First-principles data

| compound | space group | case | functional | remark | result |
|---|---|---|---|---|---|
| Pt4Ru2Sc5Zr | I4/mmm, no. 139 | - | r2SCAN+D3(BJ)+SOC | - | DOS near E_F (about ±0.4 eV) 0.475 states/eV per atom; ΔE_mix vs. P4/mmm Sc3RuPt2 and P4/mmm Zr3RuPt2 18.06 meV per atom |
| FeIr3Rh | Cm, no. 8 | - | DFT (PBEsol) | not the ground state | DOS near E_F (about ±0.4 eV) 1.065 states/eV per atom; spin polarization near the Fermi level 2.50 %; G_Hill 182.7 GPa; Young's modulus (Voigt–Reuss–Hill average) 457.4 GPa; max. Γ phonon freq. (computed cell) 225.8 cm-1; maximum atom-resolved spin moment 2.455 Bohr magnetons |
| BaCuSn3 | I4mm | - | SOGGA11 | doubtful | DOS near E_F (about ±0.4 eV) 0.268 states/eV per atom |
| O8Ru3W | Immm, no. 71 | - | DFT (PBEsol) | - | DOS near E_F (about ±0.4 eV) 0.498 states/eV per atom; G_Hill 91.97 GPa; Young's modulus (Voigt–Reuss–Hill average) 248.2 GPa; max. Γ phonon freq. (computed cell) 775.6 cm-1; VRH Poisson's ratio 0.349; polycrystalline longitudinal sound velocity 7.022 km/s |
| CuNiP2Sr2 | Amm2, no. 38 | - | DFT (PBEsol) | doubtful | DOS near E_F (about ±0.4 eV) 0.402 states/eV per atom |
| MnIr3 | P4/mmm | +2.25% biaxial strain in the (110) plane | PBEsol+SOC | not the ground state | DOS near E_F (about ±0.4 eV) 1.029 states/eV per atom; maximum atom-resolved spin moment 2.598 Bohr magnetons; maximum on-site orbital magnetic moment (absolute value) 0.118 Bohr magnetons |
| Se2Ti3 | I4/mmm, no. 139 | - | HSE06+D3(BJ) | - | DOS near E_F (about ±0.4 eV) 0.334 states/eV per atom; max. Γ phonon freq. (computed cell) 357.7 cm-1 |
| Ge5Se6 | C2/m, no. 12 | - | r2SCAN meta-GGA | - | DOS near E_F (about ±0.4 eV) 0.403 states/eV per atom; max. Γ phonon freq. (computed cell) 212.2 cm-1 |
| Sn3Pb | Pm-3m | - | DFT-LDA | doubtful | DOS near E_F (about ±0.4 eV) 0.460 states/eV per atom |
| CrGe4V3Zr4 | C2/m, no. 12 | 15 GPa | DFT-LDA | - | DOS near E_F (about ±0.4 eV) 0.491 states/eV per atom |
| LuScBiTe | P1 | - | DFT (PBEsol) | - | DOS near E_F (about ±0.4 eV) 0.505 states/eV per atom; max. Γ phonon freq. (computed cell) 197.3 cm-1; ΔE_mix vs. R-3m Sc2BiTe and R-3m Lu2BiTe 1.137 meV per atom |
| AlMo10Sn | C2/m, no. 12 | - | HSE06 hybrid DFT | - | DOS near E_F (about ±0.4 eV) 0.677 states/eV per atom; max. Γ phonon freq. (computed cell) 337.4 cm-1 |